Simulation summary

Calculations on Ti4C2GeCd (space group P-6m2) with SevenNet-l3i5 (machine-learned potential) yield a bulk modulus of 113 GPa.
With MACE-MPA-0 (machine-learned potential), we obtain for CrMo2Si (space group Ama2) a bulk modulus of 244 GPa.
With PBE0, we obtain for Be₄Cd₂S₅Se (space group R3m, No. 160) a bulk modulus of 76 GPa.
With PBEsol, we obtain for NiSr₂Si₃ (space group Pmm2, No. 25) a bulk modulus of 70 GPa.
Calculations on GaGeSb (space group R-3m) with LDA yield a bulk modulus of 58 GPa.
Calculations on Al₂ZnCuBa₂ (space group P-6m2, No. 187) with PBEsol yield a bulk modulus of 38 GPa.
With MACE-MPA-0 (machine-learned potential), we obtain for Hg₄ZnSe₅ (space group I-4, No. 82) a bulk modulus of 42 GPa.
With SevenNet-l3i5 (machine-learned potential), we obtain for Cu₂PtTi (space group P4/mmm, No. 123) a bulk modulus of 144 GPa.